{"compound": "amorphous Si3N4 with 4.3 NH2 and 4.3 NH per nm²", "system": "reaction C4H11O3Si* + H* → C4H10 + H2O3Si* at a full inhibitor layer of butyltrihydroxysilane (bound by Si(nBu)(OH)3 + NH2* → SiC4H11O3* + NH3; 3.4 per nm²), 1.16 nm² cell", "method": "transition-state theory on HSE06-D3(BJ)//r²SCAN+rVV10", "remark": "r2SCAN+rVV10 missed its lab check on layers' densities and losses; its edge-sharing tetrahedra may be unusually reactive; one patch of a glass that a learned potential made; the slab has a lower form", "Arrhenius activation energy Ea,f of the forward step, T = 250 °C [eV]": 3.04, "log10 of the first-order rate constant of the forward reaction in s⁻¹ at 250 °C": -17.0, "log10 of the rate constant of the reverse reaction in s⁻¹ at 250 °C": -20.4}
{"compound": "OH-terminated amorphous Al₂O₃ (7.2 OH nm⁻²)", "system": "reaction C5HF6O2* + H* → Hhfac at a full inhibitor layer of hexafluoroacetylacetone (enol) (bound by Hhfac + OH* → C5HO2F6* + H2O; 2.7 per nm²), surface cell area 1.11 nm²", "method": "transition-state theory on rev-vdW-DF2//r²SCAN+rVV10", "remark": "r2SCAN+rVV10 missed its lab check on layers' densities and losses; one patch of a glass that a learned potential made; the slab has a lower form", "Arrhenius activation energy Ea,f of the forward step, T = 250 °C [eV]": 0.96, "log10 of the first-order rate constant of the forward reaction in s⁻¹ at 250 °C": 4.1, "log10 of the rate constant of the reverse reaction in s⁻¹ at 250 °C": 12.4}
{"compound": "OH-terminated amorphous HfO₂ (6.7 OH nm⁻²)", "system": "reaction C2H5O* + H* → EtOH at a full inhibitor layer of ethanol (bound by EtOH + OH* → C2H5O* + H2O; 5.9 per nm²), surface cell area 1.19 nm²", "method": "transition-state theory on HSE06-D3(BJ)//r²SCAN+rVV10", "remark": "r2SCAN+rVV10 missed its lab check on layers' densities and losses; one patch of a glass that a learned potential made", "Arrhenius activation energy Ea,f of the forward step, T = 250 °C [eV]": 0.49, "log10 of the first-order rate constant of the forward reaction in s⁻¹ at 250 °C": 8.9, "log10 of the rate constant of the reverse reaction in s⁻¹ at 250 °C": 10.5, "Arrhenius activation energy for desorption of the gaseous product at 250 °C [eV]": 0.75, "log10 k_des (k_des in s⁻¹) for the gaseous product at 250 °C": 10.1}
{"compound": "OH-terminated amorphous SiO₂ (4.1 OH nm⁻²)", "system": "reaction C2H5O* + H* → EtOH at a full inhibitor layer of ethanol (bound by EtOH + OH* → C2H5O* + H2O; 3.4 per nm²), surface cell area 1.45 nm²", "method": "transition-state theory on ωB97M-V//r²SCAN+rVV10", "remark": "r2SCAN+rVV10 missed its lab check on layers' densities and losses; a lower path may exist; one patch of a glass that a learned potential made; the products lie above the transition state; the slab has a lower form", "Arrhenius activation energy Ea,f of the forward step, T = 250 °C [eV]": 1.64, "log10 of the first-order rate constant of the forward reaction in s⁻¹ at 250 °C": -3.1}
{"compound": "Mo (110), bare", "system": "reaction C6H13* → C6H12 + H* at a full inhibitor layer of hexanethiol (bound by HexSH → C6H13* + S* + ½ H2; 2.6 per nm²), surface cell area 1.54 nm²", "method": "transition-state theory on optB88-vdW//r²SCAN+rVV10", "remark": "r2SCAN+rVV10 missed its lab check on layers' densities and losses", "Arrhenius activation energy Ea,f of the forward step, T = 250 °C [eV]": 0.24, "log10 of the first-order rate constant of the forward reaction in s⁻¹ at 250 °C": 11.1, "log10 of the rate constant of the reverse reaction in s⁻¹ at 250 °C": 10.6, "Arrhenius activation energy for desorption of the gaseous product at 250 °C [eV]": 1.18, "log10 k_des (k_des in s⁻¹) for the gaseous product at 250 °C": 7.3}
{"compound": "bare W(110)", "system": "reaction C4H11OSi* → CH3* + C3H8OSi* at a full inhibitor layer of methoxytrimethylsilane (bound by SiMe3(OMe) → SiC4H11O* + ½ H2; 2.7 per nm²), 1.48 nm² cell", "method": "transition-state theory on r²SCAN+rVV10", "remark": "this method missed its lab check on layers' densities and losses; other bonds change too; some of the layer's molecules broke further as it was packed", "Arrhenius activation energy Ea,f of the forward step, T = 250 °C [eV]": 1.04, "log₁₀(Af/s⁻¹) at 250 °C": 13.1, "log10 of the first-order rate constant of the forward reaction in s⁻¹ at 250 °C": 3.0, "log10 of the forward turnover frequency in s⁻¹ at 250 °C, neglecting the reverse reaction": 3.0}
{"compound": "bare Cu(111)", "system": "reaction C6H13S* → C6H13* + S* at a full inhibitor layer of hexanethiol (bound by HexSH → C6H13S* + ½ H2; 6.1 per nm²), 1.48 nm² cell", "method": "transition-state theory on rev-vdW-DF2//r²SCAN+rVV10", "remark": "r2SCAN+rVV10 missed its lab check on layers' densities and losses", "Arrhenius activation energy Ea,f of the forward step, T = 250 °C [eV]": 1.40, "log10 of the first-order rate constant of the forward reaction in s⁻¹ at 250 °C": -0.5, "log10 of the forward turnover frequency in s⁻¹ at 250 °C, neglecting the reverse reaction": -0.5}
{"compound": "Cu₂O(100) with 5.6 bridging OH per 100 Å² (model for the native oxide on copper)", "system": "reaction C3H9OSi* + H* → C3H10OSi at a full inhibitor layer of (dimethylamino)trimethylsilane (bound by SiMe3(NMe2) + H* → SiC3H9* + C2H7N; 2.8 per nm²), surface cell area 1.43 nm²", "method": "transition-state theory on optB88-vdW//r²SCAN+rVV10", "remark": "r2SCAN+rVV10 missed its lab check on layers' densities and losses; a lower path may exist; an unconfirmed saddle; with estimated vibrations", "Arrhenius activation energy Ea,f of the forward step, T = 250 °C [eV]": 1.96, "log10 of the first-order rate constant of the forward reaction in s⁻¹ at 250 °C": -5.5, "log10 of the rate constant of the reverse reaction in s⁻¹ at 250 °C": 11.9}
{"compound": "amorphous Ta2O5 with 4.7 OH per nm²", "system": "reaction C5H13O3Si* + H* → C5H14O3Si at a full inhibitor layer of trimethoxy(propyl)silane (bound by Si(nPr)(OMe)3 + H* → SiC5H13O2* + CH4O; 1.6 per nm²), 1.27 nm² cell", "method": "transition-state theory on rev-vdW-DF2//r²SCAN+rVV10", "remark": "r2SCAN+rVV10 missed its lab check on layers' densities and losses; a higher saddle may lie on the way; one patch of a glass that a learned potential made; other bonds change too; the slab has a lower form", "Arrhenius activation energy Ea,f of the forward step, T = 250 °C [eV]": 1.35, "log10 of the first-order rate constant of the forward reaction in s⁻¹ at 250 °C": -0.8, "log10 of the rate constant of the reverse reaction in s⁻¹ at 250 °C": 4.4}
{"compound": "OH-terminated amorphous TiO₂ (4.1 OH nm⁻²)", "system": "reaction C5H13O2Si* + H* → C3H8 + C2H6O2Si* at a full inhibitor layer of trimethoxy(propyl)silane (bound by Si(nPr)(OMe)3 + H* → SiC5H13O2* + CH4O; 2.0 per nm²), surface cell area 1.46 nm²", "method": "transition-state theory on ωB97M-V//r²SCAN+rVV10", "remark": "r2SCAN+rVV10 missed its lab check on layers' densities and losses; a higher saddle may lie on the way; one patch of a glass that a learned potential made; other bonds change too", "Arrhenius activation energy Ea,f of the forward step, T = 250 °C [eV]": 2.11, "log10 of the first-order rate constant of the forward reaction in s⁻¹ at 250 °C": -6.9, "log10 of the rate constant of the reverse reaction in s⁻¹ at 250 °C": -7.8}
{"compound": "clean TiN(100)", "system": "reaction C2H3O2* → CH3* + CO2 at a full inhibitor layer of acetic acid (bound by AcOH → C2H3O2* + ½ H2; 5.6 per nm²), surface cell area 1.78 nm²", "method": "transition-state theory on rev-vdW-DF2//r²SCAN+rVV10", "remark": "r2SCAN+rVV10 missed its lab check on layers' densities and losses; a higher saddle may lie on the way; with estimated vibrations", "Arrhenius activation energy Ea,f of the forward step, T = 250 °C [eV]": 2.48, "log10 of the first-order rate constant of the forward reaction in s⁻¹ at 250 °C": -10.6, "log10 of the rate constant of the reverse reaction in s⁻¹ at 250 °C": 9.9}
{"compound": "hydroxylated m-ZrO₂(1̄11) slab carrying 4.5 bridging OH per nm²", "system": "reaction C6H11O* + H* → C6H12O at a full inhibitor layer of 3-hexyne (bound by hexyne + H* → C6H11*; 3.0 per nm²), surface cell area 1.33 nm²", "method": "transition-state theory on r²SCAN+rVV10", "remark": "this method missed its lab check on layers' densities and losses", "Arrhenius activation energy Ea,f of the forward step, T = 250 °C [eV]": 1.18, "log₁₀(Af/s⁻¹) at 250 °C": 13.4, "log10 of the first-order rate constant of the forward reaction in s⁻¹ at 250 °C": 2.1, "log10 of the rate constant of the reverse reaction in s⁻¹ at 250 °C": 12.5, "Arrhenius activation energy for desorption of the gaseous product at 250 °C [eV]": 1.11, "log10 of the product desorption prefactor in s⁻¹ (250 °C)": 18.5}